Computed values

Crystal  Space group  Case  Method  Remark  Density of states within about 0.2 eV of the Fermi level [states/eV per atom]
Sr  -  (311)-oriented film, film thickness ~8 Å  DFT-PBEsol  -  1.494
ordered PdGe0.5Si0.5(100) surface  Pmma  film thickness 9.8 Å  DFT-PBE  -  0.244
CsCl-type RuSi  -  -  DFT (LDA)  doubtful  0.140
ordered ZrSnS0.5Se3.5  Cm  ultrathin sheet, 2 ML  DFT (LDA)  -  0.232